Calculated properties

r²SCAN run on hermannroseite (CaCu(PO4)(OH)), (201) surface plane finished: E_surf = 0.7 J/m2
r²SCAN run on (101) orthorhombic HfCoAs surface in Pnma, no spin finished: E_surf = 1.8 J/m2
r²SCAN run on (10-11) hexagonal SmPt4B surface in P6/mmm finished: E_surf = 1.6 J/m2
GGA-PBEsol run on KZr2O2N in P63mc, (0001) surface finished: E_surf = 0.4 J/m2
r2SCAN+rVV10 run on (111) monoclinic KBa3SbTe2 surface in Cc (remark: perhaps lowered by a distortion) finished: E_surf = 0.6 J/m2
r2SCAN+rVV10 run on (10-14) rhombohedral RbBiS2 surface in R-3m finished: E_surf = 0.3 J/m2
r²SCAN run on (101) tetragonal YPt8Cu4 surface in I4/mmm finished: E_surf = 1.5 J/m2
r2SCAN+rVV10 run on In2SbSe2 in R-3m, (0001) surface finished: E_surf = 0.1 J/m2
r²SCAN run on (20-23) hexagonal NiAg4Sn4 surface in P-6m2, no spin finished: E_surf = 0.8 J/m2
r²SCAN run on (01-11) trigonal Cu3Be5Fe2O5 surface in P3m1 (remark: perhaps lowered by a distortion) finished: E_surf = 1.5 J/m2
r²SCAN run on (100) orthorhombic CuScO3 surface in Pnma finished: E_surf = 1.6 J/m2
r²SCAN run on (011) orthorhombic FeNiP6 surface in Pna2_1, no spin (remark: may be polar) finished: E_surf = 1.1 J/m2
GGA-PBEsol run on (031) orthorhombic ScRh5Al7 surface in Imm2 finished: E_surf = 1.8 J/m2
r2SCAN+rVV10 run on (010) orthorhombic Zr3InN surface in Cmcm finished: E_surf = 2.0 J/m2
r²SCAN run on (11-21) trigonal Y2AuAlO5 surface in P31m (remark: may be polar) finished: E_surf = 1.2 J/m2
r²SCAN run on TaGe2 in P6222, (10-11) surface finished: E_surf = 1.4 J/m2
r²SCAN run on Hf4ReMnIr2 in R-3m, (0001) surface, no spin finished: E_surf = 2.9 J/m2
r2SCAN+rVV10 run on BiZn6InSn4O6 in Cm, (100) surface finished: E_surf = 0.6 J/m2
r²SCAN run on (100) monoclinic La4Be2Al2O11 surface in C2 finished: E_surf = 1.2 J/m2
r²SCAN run on (100) tetragonal Ti2Fe4AlSb surface in P4/mmm, no spin finished: E_surf = 2.9 J/m2
r²SCAN run on (0001) hexagonal RbSc4As2Te3 surface in P-6m2 finished: E_surf = 0.5 J/m2
r²SCAN run on (013) orthorhombic Ba6NiBi2 surface in Amm2 (remark: perhaps lowered by a distortion) finished: E_surf = 0.3 J/m2
r²SCAN run on ZrMnGe in P-62m, (11-20) surface finished: E_surf = 1.9 J/m2
r²SCAN run on (111) orthorhombic Mn3NiGe3 surface in Pnma finished: E_surf = 1.3 J/m2
r2SCAN+U run on NiAl2GeO6 in R3, (0001) surface (remark: may be polar) finished: E_surf = 1.9 J/m2
GGA-PBEsol run on La3Mg3Ni2Ag in P-62m, (11-21) surface, no spin finished: E_surf = 0.9 J/m2
r²SCAN run on Cr2Be3Si in P4332, (211) surface finished: E_surf = 2.3 J/m2
r²SCAN run on triclinic Na6(BO4)(BO3) in P-1, (110) surface plane (remark: perhaps lowered by a distortion) finished: E_surf = 0.5 J/m2
r²SCAN run on (20-21) hexagonal Mn2Ni3Si surface in P6_3/mmc finished: E_surf = 2.2 J/m2
r²SCAN run on (120) orthorhombic ordered Mg0.2Cd0.2Zn0.6O surface in Pna2_1 finished: E_surf = 1.1 J/m2
r²SCAN run on (001) triclinic KTl3Cr2V2Cl10F2 surface in P1 (remark: may be polar) finished: E_surf = 0.4 J/m2
r²SCAN run on Eu3Sc4O9 in R3, (02-27) surface (remark: may be polar) finished: E_surf = 1.1 J/m2